Calculations on the etch step (*O)Si(CH3)3 + COF2(g) → (*O)SiF(CH3)2 + CH3(COF)(g) (COF2 replacing CH3) on α-cristobalite SiO2(101) with 2.4 OSiMe3 and 2.4 OH per nm² (1.63 nm² cell) with ωB97M-V//r2SCAN+rVV10 (remark: not checked against measurements) yield an E_ads before reaction (negative = bound) of -0.34 eV, a ΔE_rxn (separated reactants → separated products) of -1.92 eV, an overall reaction energy at the most favorable site found, separated reactants to separated products of -2.19 eV and a reaction energy from the separated reactants to the adsorbed products, before desorption of -2.55 eV.

Calculations on the etch step (*N)2(*NH)SiF + HF(g) → (*N)2SiF2 + *NH2 (HF breaking the Si-N back bond (to *NH)) on a-Si₃N₄ with 4.3 NH₂/nm² and 4.3 NH/nm² (at the Si that starts bonded to F at 1.61, N at 1.70, N at 1.78 and N at 1.82 Å, whose 1.70 Å bond breaks, 1.16 nm² cell) with rev-vdW-DF2//r2SCAN+rVV10 (remark: not checked against measurements; one patch of a glass that a learned potential made; one site of one small amorphous model; the surface is metastable, as it has a lower form) yield an adsorption energy E_ads before reaction (negative = exothermic) of -0.57 eV.

With r2SCAN+rVV10, we obtain for the reaction H2O(g) → OH* + H* (dissociative adsorption) at two neighbouring atoms of a step's edge (bare Si and bare Si) on otherwise H-passivated Si(001)-2×1 surface with non-rebonded SB steps (4.73 nm² cell) (remark: not checked against measurements) an E_ads before reaction (negative = bound) of -0.89 eV and an E(product) − E(separated reactants) of -2.90 eV.

Calculations on the reaction GaCl3(g) + H* → GaCl2* + HCl(g) (exchange with a surface group; the two bonds swap partners) at a surface Ge atom next to Ge on H/Si(001)-(2×1) (2.36 nm² cell) with rev-vdW-DF2//r2SCAN+rVV10 (remark: not checked against measurements) yield an E_ads before reaction (negative = bound) of -0.65 eV, a ΔE_rxn from the separated reactants to the separated products of -0.07 eV, a reaction energy from separated reactants to adsorbed products, before desorption of -0.38 eV and a desorption energy E_des (gaseous product) of 0.31 eV.